DFT results

HSE predicts that CuNi2GeO6 (R3) has a calculated least direct gap of 0.56 eV.
HSE predicts that Ba2Zn2SbAsF2 (P4mm) has a calculated least direct gap of 0.52 eV, a calculated band gap with spin-orbit coupling of 0.33 eV and a calculated least direct gap with spin-orbit coupling of 0.33 eV.
HSE predicts that trigonal Cs₃TlMg₂Br₈ (#164) has a calculated least direct gap of 5.00 eV, a calculated band gap with spin-orbit coupling of 4.48 eV and a calculated least direct gap with spin-orbit coupling of 4.70 eV.
HSE predicts that Na2BaV2O7 (R32) has a calculated least direct gap of 5.23 eV and a calculated band gap with spin-orbit coupling of 5.19 eV.
HSE predicts that UO2(OH)2 (Pbca) has a calculated least direct gap of 4.74 eV, a calculated band gap with spin-orbit coupling of 4.26 eV and a calculated least direct gap with spin-orbit coupling of 4.32 eV.
HSE gives trigonal CsRbNbF₆ (#163) a calculated least direct gap of 2.49 eV.
r²SCAN+rVV10 predicts that tetragonal Rb₂TeCl₂F₄ (#139) has a calculated least direct gap of 3.24 eV and a calculated band gap with spin-orbit coupling of 3.13 eV.
HSE gives scheelite-type CsTcO4 (I41/a) a calculated least direct gap of 5.11 eV and a calculated band gap with spin-orbit coupling of 5.07 eV.
HSE gives monoclinic K₂Tl₃InBr₆ (#12) a calculated least direct gap of 2.80 eV, a calculated band gap with spin-orbit coupling of 2.67 eV and a calculated least direct gap with spin-orbit coupling of 2.67 eV.
HSE gives monoclinic CsMnF₄·2H₂O (#15) a calculated least direct gap of 4.11 eV.
HSE predicts that monoclinic silver titanate (#15) has a calculated least direct gap of 2.70 eV and a calculated band gap with spin-orbit coupling of 2.61 eV.
HSE gives RbLiNpCl6 (P-31c) a calculated least direct gap of 3.73 eV.
HSE predicts that SrCrNpO6 (P-31c) has a calculated least direct gap of 2.62 eV.
HSE gives rhombohedral Na₂LiAlH₆ (#148) a calculated least direct gap of 4.45 eV and a calculated band gap with spin-orbit coupling of 4.04 eV.
HSE predicts that cubic Ba₂YCrO₆ (#225) has a calculated least direct gap of 1.85 eV.
HSE gives Cs2NaCoF6 (C2/m) a calculated least direct gap of 4.06 eV.
HSE gives monoclinic Li(N₂H₄)(BH₄) (#9) a calculated least direct gap of 7.64 eV and a calculated band gap with spin-orbit coupling of 7.62 eV.
HSE gives triclinic Co₂HAsO₆ (#1) a calculated least direct gap of 2.58 eV.
HSE gives orthorhombic silver sulfide (#40) a calculated least direct gap of 1.49 eV and a calculated band gap with spin-orbit coupling of 1.42 eV. In experiments on Ag2S (P21/c), the band gap is 1.14 eV and the band gap is 1.1 eV.
HSE gives CsErCdTe3 (Cmcm) (remark: 4f levels left out) a calculated least direct gap of 2.26 eV, a calculated band gap with spin-orbit coupling of 1.95 eV and a calculated least direct gap with spin-orbit coupling of 2.01 eV.
r²SCAN+rVV10 predicts that K2Se3 (Cmc21) has a calculated least direct gap of 1.09 eV.
HSE predicts that Cs4GeSe4 (P42/nmc) has a calculated least direct gap of 2.95 eV and a calculated band gap with spin-orbit coupling of 2.88 eV.
r²SCAN gives trigonal YbCrPoO₆ (#163) a calculated least direct gap of 0.14 eV and a calculated band gap with spin-orbit coupling of 0.14 eV.
HSE predicts that tetragonal ordered K₀.₂₅Na₀.₇₅H (#139) has a calculated least direct gap of 4.53 eV and a calculated band gap with spin-orbit coupling of 4.03 eV.
HSE predicts that trigonal SrZnSnF₆ (#149) has a calculated least direct gap of 5.07 eV, a calculated band gap with spin-orbit coupling of 4.72 eV and a calculated least direct gap with spin-orbit coupling of 5.04 eV.
HSE gives orthorhombic ZnCoSnO₄ (#74) a calculated least direct gap of 2.31 eV and a calculated band gap with spin-orbit coupling of 2.31 eV.
HSE gives monoclinic BaSn₃S₄ (#6) a calculated least direct gap of 1.27 eV, a calculated band gap with spin-orbit coupling of 1.21 eV and a calculated least direct gap with spin-orbit coupling of 1.21 eV.
HSE predicts that monoclinic LiHBrCl (#8) has a calculated least direct gap of 6.26 eV, a calculated band gap with spin-orbit coupling of 6.12 eV and a calculated least direct gap with spin-orbit coupling of 6.12 eV.
HSE predicts that rhombohedral Sr₇Hf(BO₃)₆ (#148) has a calculated least direct gap of 6.16 eV, a calculated band gap with spin-orbit coupling of 6.12 eV and a calculated least direct gap with spin-orbit coupling of 6.15 eV.
HSE gives triclinic C₁₄H₁₂ClNO₃S (#2) a calculated least direct gap of 4.51 eV and a calculated band gap with spin-orbit coupling of 4.51 eV.
HSE predicts that tetragonal Cu₂BeGeS₄ (#121) has a calculated least direct gap of 1.63 eV and a calculated band gap with spin-orbit coupling of 1.52 eV.
HSE predicts that Ba2CaReO6 (Fm-3m) has a calculated least direct gap of 1.26 eV.